crystal, symmetry, functional, result
NaSr3Sb2H, Immm, r2SCAN+rVV10, conduction-band density-of-states effective mass 1.5 m0; electron effective density of states (Nc) at 300 K 4.5e+19 per cm³; CB1–CB2 separation 0.30 eV; hole effective mass 0.39 m0; hole DOS mass m_dh 1.5 m0; N_V (300 K) 4.8e+19 per cm³
KSc(SO4)2, C2/m, r2SCAN+SOC, energy separation of the spin-split valence bands 0.00 meV; valence-band spin-splitting coefficient α 0.00 eV Å; conduction band spin-splitting energy 0.00 meV; conduction band spin splitting parameter α_c 0.00 eV Å
WMoRh4, C2/m, r²SCAN, bulk elastic modulus 296 GPa
Sr2Rh3IrSn4, P-4m2, r²SCAN, ε′(633 nm) -5.4; ε″(633 nm) 12